the first intermediate in the aqueous cleavage of the Si-O bond of Si(OH)2F-OSi(OH)3 (a cluster model of SiO2) by HF, 2 further explicit waters, etchant at 1 mol/L, associative path; at this point: adduct by ωB97M-V/SMD//B3LYP-D4 -> Wiberg bond index (WBI) for the Si-O bond to the departing group 0.65, net atomic charge of the silicon centre from intrinsic atomic orbitals 1.96 e, partial charge on the leaving oxygen from intrinsic atomic orbital analysis -1.02 e
intermediate in the aqueous cleavage of the Si-O bond of Si(C2H5)(CH3)2-OSiH3 (a cluster model of a silylated oxide or low-k film) by F⁻, 3 further explicit waters, etchant at 1 mol/L, associative path; at this point: adduct by ωB97M-V/SMD//B3LYP-D4 -> Wiberg bond index (WBI) for the Si-O bond to the departing group 0.46, net atomic charge of the silicon centre from intrinsic atomic orbitals 1.53 e, partial charge on the leaving oxygen from intrinsic atomic orbital analysis -1.02 e, WBI of the newly formed Si–F bond 0.33
first intermediate in the aqueous cleavage of the Si-O bond of Si(OH)3-OAs(OH)2 (a cluster model of arsenic-doped oxide) by HF with H3PO4, 3 further explicit waters, etchant at 1 mol/L, its parts already together, associative path; at this point: adduct by ωB97M-V/SMD//B3LYP-D4 -> Wiberg bond index (WBI) for the Si-O bond to the departing group 0.65, net atomic charge of the silicon centre from intrinsic atomic orbitals 1.89 e, partial charge on the leaving oxygen from intrinsic atomic orbital analysis -0.93 e, WBI of the newly formed Si–F bond 0.47
the second transition state in the aqueous cleavage of the Si-O bond of SiF3-OAl(OH)3⁻ (a cluster model of a silicate of Al) by HF, 3 further explicit waters, etchant at 1 mol/L, associative path; at this point: 2 H transfers by ωB97M-V/SMD//B3LYP-D4 -> Wiberg bond index (WBI) for the Si-O bond to the departing group 0.67, net atomic charge of the silicon centre from intrinsic atomic orbitals 2.05 e, partial charge on the leaving oxygen from intrinsic atomic orbital analysis -0.98 e
the third transition state in the aqueous cleavage of the Si-O bond of Si(OSiH3)2(OCH3)-OSiH3 (a cluster model of SiO2) by H3PO4, 3 further explicit waters, etchant at 1 mol/L, associative path; at this point: Si-O breaks by ωB97M-V/SMD//B3LYP-D4 -> Wiberg bond index (WBI) for the Si-O bond to the departing group 0.25, net atomic charge of the silicon centre from intrinsic atomic orbitals 1.89 e, partial charge on the leaving oxygen from intrinsic atomic orbital analysis -0.85 e